In experiments on Sb2O3 (phase not stated), the band gap is 4.2 eV.
Q: What does DFT-HSE06 give for antimony trioxide [P2$_{1}$/c]?
A: The theoretical band gap E$_{g}$ is 3.5 eV.

Task: estimate the DFT-PBEsol result for perovskite-type rubidium tantalate.
Answer: theoretical band gap E$_{g}$ 2.0 eV

Task: estimate the DFT-HSE06 result for Hg4CdSe5 [I-4m2].
Answer: theoretical band gap E$_{g}$ 0.1 eV

Task: estimate the DFT-HSE06 result for antimony triazide [R$\bar{3}$].
Answer: theoretical band gap E$_{g}$ 3.6 eV

Task: estimate the r2SCAN+rVV10 result for PtTe$_{5}$ [P2/m].
Answer: theoretical band gap E$_{g}$ 0.0 eV

Q: What does DFT-r2SCAN give for Th$_{3}$SbN$_{3}$ [C2/m]?
A: The theoretical band gap E$_{g}$ is 1.0 eV.

Q: What does r2SCAN+rVV10 give for Bi$_{2}$In$_{5}$ [C2/m]?
A: The theoretical band gap E$_{g}$ is 0.0 eV.

Q: What does DFT-r2SCAN give for Nb$_{2}$O [P$\bar{3}$1m]?
A: The theoretical band gap E$_{g}$ is 0.0 eV.

Q: What does DFT-HSE06 give for Ac$_{2}$BaO$_{4}$ [R$\bar{3}$m]?
A: The theoretical band gap E$_{g}$ is 4.4 eV.

Q: What does DFT-HSE06 give for HfGa$_{2}$ZnN$_{4}$ [Pmn2$_{1}$]?
A: The theoretical band gap E$_{g}$ is 3.4 eV.

Q: What does DFT-r2SCAN give for InCu$_{2}$Y$_{2}$ [P4/mbm]?
A: The theoretical band gap E$_{g}$ is 0.0 eV.

Task: estimate the DFT-r2SCAN result for Th$_{3}$Y$_{4}$KAs$_{6}$Te$_{2}$ [R$\bar{3}$m].
Answer: theoretical band gap E$_{g}$ 0.0 eV